1. single Ga atom on freestanding monolayer 1H-WSe$_2$ with an O_Se substitutional defect in the upper face: HSE06+rVV10 on r2SCAN+rVV10 geometries (remark: the same calculation in r2SCAN+rVV10 missed its lab check) binding strength at the deepest site, measured from the isolated atom (positive if bound) 1.41 eV, transition-state energy for penetration relative to the free atom 2.38 eV, energy at the most stable site relative to an adatom on the pristine sheet -0.48 eV, relative energy of the pass-through transition state (zero: adatom on pristine sheet) 3.31 eV
2. Ru (No. 194), substitutional-interstitial Ti-B pair (Ti on the Ru site), 96-atom host supercell: DFT-r2SCAN (remark: not checked against measurements) maximum binding energy among the configurations examined (attraction positive) 0.162 eV
3. one H atom on free-standing graphene with a single C vacancy whose 3 rim atoms are replaced by N: r2SCAN+rVV10 (remark: barely checked against measurements) BE at the most stable site (vs. gas-phase atom, positive if bound) 4.83 eV, deepest-site energy with respect to half a H$_2$ molecule -2.50 eV, energy relative to an adatom on the pristine sheet, at its deepest site -3.98 eV
4. single Sr atom on freestanding monolayer 1H-MoS$_2$ with an O_S substitutional defect in the upper face: rev-vdW-DF2 on r2SCAN+rVV10 geometries (remark: the same calculation in r2SCAN+rVV10 missed its lab check; may not be converged) binding strength at the deepest site, measured from the isolated atom (positive if bound) 2.07 eV, transition-state energy for penetration relative to the free atom 5.65 eV, energy at the most stable site relative to an adatom on the pristine sheet -0.77 eV, relative energy of the pass-through transition state (zero: adatom on pristine sheet) 6.95 eV